Calculated properties

2H-WSe₂ (space group P63/mmc) with S replacing 1% of the Se atoms (3.2×10²⁰ cm⁻³) (layered bulk, neutral dopants in a periodic supercell, undoped r2SCAN+rVV10 lattice parameters, without SOC) was studied in r2SCAN on r2SCAN+rVV10 geometries (remark: not checked against measurements), where its free carriers per dopant in the host bands equals 0.00. Within collision-limit rate theory on PW6B95-D3(BJ)//ωB97X-D3(BJ), the ligand redistribution TaHF₄(g) + BH₃(g) → TaH₂F₃(g) + BH₂F(g) (remark: not checked against measurements; no saddle was found, and the real rate may be far lower; the pair may be trapped as a complex) is found to have a log10 of an upper bound on the high-pressure-limit rate coefficient in cm³ molecule⁻¹ s⁻¹ at 100 °C of -13.1, a log10 of an upper bound on the high-pressure-limit rate coefficient in cm³ molecule⁻¹ s⁻¹ at 200 °C of -12.1, a log10 of an upper bound on the high-pressure-limit rate coefficient in cm³ molecule⁻¹ s⁻¹ at 300 °C of -11.5 and a log10 of an upper bound on the high-pressure-limit rate coefficient in cm³ molecule⁻¹ s⁻¹ at 400 °C of -11.1.